We ran rev-vdW-DF2 on the band of the bend of OH bonded to In and Si (one mode per cell) at the reacting site after the step O-SiMe3* + InMe3 → O-InMe2* + SiMe4 (earlier: SiMe3(NMe2) binds at O-H and loses NMe2 as HNMe2) on α-cristobalite SiO₂(101) surface with 4.9 single silanol groups per nm² (in-plane cell area of 1.6 nm²) (remark: such values missed their lab check in r2SCAN+rVV10; the product may have lower forms) and found that its harmonic wavenumber is 1071 cm-1.
We ran ωB97X-D3(BJ) on the reaction of Sn(CH₃)₄ with CH₃SH to form Sn(CH₃S)(CH₃)₃ and CH₄ in the gas phase and found that its reaction entropy at 298 K and 1 bar is -7.5 J/(mol K) and its zero-point contribution to the reaction enthalpy is 4.6 kJ/mol.